Simulation summary

| crystal | space group | theory | remark | result |
|---|---|---|---|---|
| MgBiS2I | C2/m | HSE06 | - | hole mass (harmonic mean over directions) 0.768 m_e; shear modulus (Hill average) 22.67 GPa; Young's modulus (Hill average) 55.74 GPa; highest zone-centre vibration of the computed cell 319.7 cm⁻¹; Poisson's ratio (Hill average) 0.230; longitudinal speed of sound in a polycrystal 3.447 km/s |
| ordered K₀.₅Na₀.₅RbSe | No. 99 | PBEsol | doubtful | hole mass (harmonic mean over directions) 1.656 m_e |
| NaRa2O6I | Fm-3m | PBEsol | doubtful | hole mass (harmonic mean over directions) 2.300 m_e |
| ordered Na₀.₈K₀.₂H | No. 166 | PBEsol | - | hole mass (harmonic mean over directions) 1.744 m_e; shear modulus (Hill average) 16.79 GPa; Young's modulus (Hill average) 39.86 GPa; elastic constant C11 42.24 GPa; elastic constant C12 11.33 GPa |
| half-Heusler TaIrSn | - | r2SCAN | - | hole mass (harmonic mean over directions) 0.681 m_e |
| CsRbNa2S2 | P4mm | PBEsol+D4 | - | hole mass (harmonic mean over directions) 1.228 m_e; shear modulus (Hill average) 12.11 GPa; Young's modulus (Hill average) 31.20 GPa; elastic constant C11 45.13 GPa; elastic constant C12 8.76 GPa |
| YAlI₄ | No. 12 | rVV10 | - | hole mass (harmonic mean over directions) 0.419 m_e; shear modulus (Hill average) 8.04 GPa; Young's modulus (Hill average) 20.36 GPa; Poisson's ratio (Hill average) 0.267 |
| Cu₂CoBr₄ | No. 121 | PBEsol+U | - | hole mass (harmonic mean over directions) 0.906 m_e; largest spin moment on one atom 2.570 μB |
| Ge₂SnN₄ | No. 160 | r2SCAN | doubtful | hole mass (harmonic mean over directions) 1.129 m_e |
| Cd₃Mg₄S₆Se | No. 160 | PBEsol | - | hole mass (harmonic mean over directions) 0.494 m_e; shear modulus (Hill average) 17.27 GPa; Young's modulus (Hill average) 47.08 GPa; elastic constant C11 87.07 GPa; elastic constant C12 46.03 GPa |
| LiZnAs | R-3m | LDA | - | hole mass (harmonic mean over directions) 0.173 m_e |
| CaAg₂S₂ | No. 139 | WC | - | hole mass (harmonic mean over directions) 0.465 m_e |
| ordered LiTlS₀.₅TeSe₀.₅ | No. 5 | PBEsol | - | hole mass (harmonic mean over directions) 0.266 m_e; shear modulus (Hill average) 11.59 GPa; Young's modulus (Hill average) 30.65 GPa; highest zone-centre vibration of the computed cell 374.5 cm⁻¹; energy of mixing from Li2Tl2STe3 and Li2Tl2SSe3 in the C2 structure 3.193 meV/atom; Poisson's ratio (Hill average) 0.323 |
| CsKS | No. 216 | PBEsol+SOC | doubtful | hole mass (harmonic mean over directions) 2.422 m_e |
| ScYN₂ | No. 99 | SCAN | - | hole mass (harmonic mean over directions) 0.369 m_e |
| In₂AlP₂As | No. 156 | PBEsol | - | hole mass (harmonic mean over directions) 0.166 m_e; shear modulus (Hill average) 34.20 GPa; Young's modulus (Hill average) 87.96 GPa; elastic constant C11 121.4 GPa; elastic constant C12 46.06 GPa |